| Crystal | Space group | System | Functional | Calculated band gap [eV] |
|---|---|---|---|---|
| FeAs | - | film with its surfaces parallel to the (001) planes, thickness of about 9 Å, with substitution of the outermost As by Bi | HISS | 0.0 |
| rhombohedral NiB4 | R-3m, no. 166 | (11-20) facet, 8.7 Å slab | HSE12s | 0.0 |